Computed values

According to LAK on r²SCAN geometries, an O atom (bonded to 1 In, 1 Ga and 2 Zn; 3.53 Å from the defect) at interstitial H (charge +1; as a hydroxyl; nearest metals In at 2.4 Å, In at 2.6 Å, Zn at 2.8 Å, Zn at 2.8 Å and Ga at 2.8 Å) in amorphous InGaZnO4 generated with a cooling rate of 270 K/ps (remark: such values missed their lab check; a learned potential made the glass) has a C_Q(¹⁷O) of -2.40 MHz.